tetragonal vanadium tungsten boride VW₂B₂ (P4/mbm, No. 127) by HISS+SOC => computed energy band gap 0.00 eV
Ni5GeAl (P4/mmm) by DFT (r2SCAN) => electronic density of states near the Fermi level (within about 0.2 eV) 0.952 states/eV per atom
orthorhombic ordered Si₀.₅Ge₀.₅ (Imm2, No. 44) by DFT (LDA) => computed energy band gap 0.00 eV [measured: Si0.5Ge0.5 (alloy, amorphous): optical gap 1.43 eV (film, hydrogenated a-Si,Ge:H, about 50 at.% Ge, magnetron sputtered, Tauc plot)]
hexagonal Hf₄AlSiC₂ (P-6m2, No. 187) by hybrid DFT (HSE06) => computed energy band gap 0.00 eV
hexagonal lithium gold silicide LiAuSi₂ (P-6m2, No. 187) by SOGGA => V/N 28.4 Å³/atom
hexagonal titanium telluride Ti₂Te (P6₃/mmc, No. 194) by optB86b-vdW => E_f -0.30 eV atom⁻¹
Mg3Zn3S2Te3Se (Cm), +1% uniaxial strain along [010] by DFT (r2SCAN) => lowest zone-center optical phonon frequency (negative if imaginary) 41.35 cm^-1, orientationally averaged electronic relative permittivity εr,∞ 5.603, directionally averaged long-wavelength refractive index 2.367
orthorhombic barium copper oxide BaCu₂O₃ (Cmmm, No. 65) by DFT (r2SCAN) => electronic density of states near the Fermi level (within about 0.4 eV) 0.296 states/eV per atom